ordered Hf0.5Zr0.5O2 [#7], O vacancy complexed with F on the O site, polar orthorhombic phase, Hf and Zr in alternate (001) planes, charge 0, spin 1/2, on the O site with 2 Hf and 1 Zr at a mean 2.11 Å and the O site with 2 Hf and 2 Zr at a mean 2.19 Å, about C1 symmetry, nucleus: Zr with 6 O at 2.05 to 2.27 Å, 3.53 Å from the atom with the most spin by PBEsol on HSE06 geometries (remark: hardly checked against measurements for such a metal; the orbital term is left out, and may be large; the isotropic part lacks core polarization) => axial ⁹¹Zr hyperfine coupling b (A∥ = a + 2b) -4.50 MHz
baddeleyite (zirconium(IV) oxide), F on the O site, charge 0, spin 1/2, on the O site with 3 Zr at a mean 2.09 Å, about C1 symmetry, nucleus: Zr with 7 O at 2.06 to 2.29 Å, 5.73 Å from the atom with the most spin by HSE06 (remark: hardly checked against measurements for such a metal; the orbital term is left out, and may be large; the isotropic part lacks core polarization) => axial ⁹¹Zr hyperfine coupling b (A∥ = a + 2b) 0.44 MHz